DFT results

* C4Nb2TaTi in P2/m, (100) in-plane biaxial strain of +1.2%: LDA theoretical band gap 0.00 eV
* LiTaO3 in C2/c: r²SCAN theoretical band gap 4.64 eV; vs lab value: LiTaO3 (R3c): band gap 4.7 eV